Computed values

hexagonal titanium diboride in P6/mmm, C hopping between interstitial positions
functional: RPBE on rescaled r2SCAN geometries
remark: not checked against measurements; one hop wasn't confirmed by a DFT saddle, so a barrier may be higher; reaching this path from the most stable site may cost more
migration barrier for diffusion within the (001) plane (without zero-point energy): 0.11 eV
migration barrier for diffusion within the (001) plane (with zero-point energy from r2SCAN): 0.05 eV

TiAlN2 in I41/amd, S migration by the interstitial mechanism, at rest S takes a site of N and pushes that atom out
functional: r2SCAN+rVV10 on rescaled r2SCAN geometries
remark: not checked against measurements; the small cell strains the interstitial, raising its energy; the small cell strains the saddle, raising its energy; a lower path may have been missed; by separate channels that join only at a higher energy
migration barrier for diffusion within the (001) plane (without zero-point energy): 3.57 eV
migration barrier for diffusion within the (001) plane (with zero-point energy from r2SCAN): 3.57 eV